DFT results

HfSiO4 (space group I41/amd), vanadium (V, which isn't a vacancy) on Hf's site, in its lowest form at each charge; HSE06 (remark: the supercell may bias an open shell's anisotropy; not checked against measurements); minimum eigenvalue of the elastic dipole tensor P(q = -1), electron chemical potential at the VBM (positive for a defect that expands the host): -5.6 eV; median eigenvalue of P<sub>ij</sub> for q = -1 and E<sub>F</sub> = E<sub>v</sub> (positive = lattice expansion): -3.5 eV; largest elastic dipole eigenvalue at charge -1, Fermi energy at the valence-band maximum (positive if the lattice expands): 1.4 eV
monoclinic hafnium oxide, Ti–Sr complex (Ti<sub>Hf</sub>–Sr<sub>Hf</sub>), most stable geometry for each charge state; DD-r²SCAN (remark: the pair may not be bound; the supercell may bias an open shell's anisotropy; not checked against measurements); minimum eigenvalue of the elastic dipole tensor P(q = -3), electron chemical potential at the VBM (positive for a defect that expands the host): 13.0 eV; median eigenvalue of P<sub>ij</sub> for q = -3 and E<sub>F</sub> = E<sub>v</sub> (positive = lattice expansion): 15.9 eV; largest elastic dipole eigenvalue at charge -3, Fermi energy at the valence-band maximum (positive if the lattice expands): 33.6 eV
cubic Y2O3 (space group Ia-3), interstitial Pd, in the lowest form on its migration path; r2SCAN (remark: the supercell may bias an open shell's anisotropy; not checked against measurements); minimum eigenvalue of the elastic dipole tensor P(q = +2), electron chemical potential at the VBM (positive for a defect that expands the host): 8.8 eV; median eigenvalue of P<sub>ij</sub> for q = +2 and E<sub>F</sub> = E<sub>v</sub> (positive = lattice expansion): 8.8 eV; largest elastic dipole eigenvalue at charge +2, Fermi energy at the valence-band maximum (positive if the lattice expands): 10.6 eV
HfZrO4 (space group Pc), Sr on Hf's site next to W on Hf's site, an ordered alloy, in its lowest form at each charge; r2SCAN (remark: the supercell may bias an open shell's anisotropy; not checked against measurements); minimum eigenvalue of the elastic dipole tensor P(q = -2), electron chemical potential at the VBM (positive for a defect that expands the host): 11.4 eV; median eigenvalue of P<sub>ij</sub> for q = -2 and E<sub>F</sub> = E<sub>v</sub> (positive = lattice expansion): 17.9 eV; largest elastic dipole eigenvalue at charge -2, Fermi energy at the valence-band maximum (positive if the lattice expands): 23.5 eV
cubic boron arsenide, Sc atom occupying a B lattice site (Sc<sub>B</sub>), most stable geometry for each charge state; DD-r²SCAN (remark: not checked against measurements); lowest eigenvalue of the elastic dipole tensor in charge state 0 (positive for lattice expansion): 1.2 eV; middle principal value of the elastic dipole tensor P<sub>ij</sub> at q = 0 (positive = expands the crystal): 24.9 eV; elastic dipole tensor, max. principal value (q = 0, > 0 for expansion): 24.9 eV
rock-salt magnesium oxide, Ti–N complex (Ti<sub>Mg</sub>–N<sub>O</sub>), most stable geometry for each charge state; DD-r²SCAN (remark: the supercell may bias an open shell's anisotropy; not checked against measurements); lowest eigenvalue of the elastic dipole tensor in charge state 0 (positive for lattice expansion): 3.6 eV; middle principal value of the elastic dipole tensor P<sub>ij</sub> at q = 0 (positive = expands the crystal): 5.6 eV; elastic dipole tensor, max. principal value (q = 0, > 0 for expansion): 5.6 eV
wurtzite gallium nitride (space group P6<sub>3</sub>mc, hexagonal), Ge–F complex (Ge<sub>Ga</sub>–F<sub>N</sub>), most stable geometry for each charge state; HSE06 (remark: not checked against measurements); minimum eigenvalue of the elastic dipole tensor P(q = +1), electron chemical potential at the VBM (positive for a defect that expands the host): 3.2 eV; median eigenvalue of P<sub>ij</sub> for q = +1 and E<sub>F</sub> = E<sub>v</sub> (positive = lattice expansion): 5.8 eV; largest elastic dipole eigenvalue at charge +1, Fermi energy at the valence-band maximum (positive if the lattice expands): 12.7 eV
α-alumina, Zn–F complex (Zn<sub>Al</sub>–F<sub>O</sub>), most stable geometry for each charge state; HSE06 (remark: not checked against measurements); minimum eigenvalue of the elastic dipole tensor P(q = -2), electron chemical potential at the VBM (positive for a defect that expands the host): 6.0 eV; median eigenvalue of P<sub>ij</sub> for q = -2 and E<sub>F</sub> = E<sub>v</sub> (positive = lattice expansion): 24.4 eV; largest elastic dipole eigenvalue at charge -2, Fermi energy at the valence-band maximum (positive if the lattice expands): 30.1 eV
baddeleyite (zirconia), Ga–F complex (Ga<sub>Zr</sub>–F<sub>O</sub>), most stable geometry for each charge state; r2SCAN (remark: not checked against measurements); minimum eigenvalue of the elastic dipole tensor P(q = -2), electron chemical potential at the VBM (positive for a defect that expands the host): 8.9 eV; median eigenvalue of P<sub>ij</sub> for q = -2 and E<sub>F</sub> = E<sub>v</sub> (positive = lattice expansion): 12.8 eV; largest elastic dipole eigenvalue at charge -2, Fermi energy at the valence-band maximum (positive if the lattice expands): 21.2 eV
cuprite cuprous oxide, vacancy–Cl complex (V<sub>O</sub>–Cl<sub>O</sub>), most stable geometry for each charge state; HSEsol (remark: not checked against measurements); minimum eigenvalue of the elastic dipole tensor P(q = +1), electron chemical potential at the VBM (positive for a defect that expands the host): 0.4 eV; median eigenvalue of P<sub>ij</sub> for q = +1 and E<sub>F</sub> = E<sub>v</sub> (positive = lattice expansion): 0.5 eV; largest elastic dipole eigenvalue at charge +1, Fermi energy at the valence-band maximum (positive if the lattice expands): 1.3 eV
3C-SiC (space group F-43m), Au on Si's site, in its lowest form at each charge; HSE06 (remark: the spin is unsure; not checked against measurements); minimum eigenvalue of the elastic dipole tensor P(q = -1), electron chemical potential at the VBM (positive for a defect that expands the host): 10.6 eV; median eigenvalue of P<sub>ij</sub> for q = -1 and E<sub>F</sub> = E<sub>v</sub> (positive = lattice expansion): 10.6 eV; largest elastic dipole eigenvalue at charge -1, Fermi energy at the valence-band maximum (positive if the lattice expands): 18.7 eV
ZrSiO4 (space group I41/amd), interstitial Ge, in the lowest form on its migration path; PBEsol (remark: depends on the cell's size; a rival form or path lies close; not checked against measurements); minimum eigenvalue of the elastic dipole tensor P(q = +4), electron chemical potential at the VBM (positive for a defect that expands the host): 17.9 eV; median eigenvalue of P<sub>ij</sub> for q = +4 and E<sub>F</sub> = E<sub>v</sub> (positive = lattice expansion): 21.2 eV; largest elastic dipole eigenvalue at charge +4, Fermi energy at the valence-band maximum (positive if the lattice expands): 27.2 eV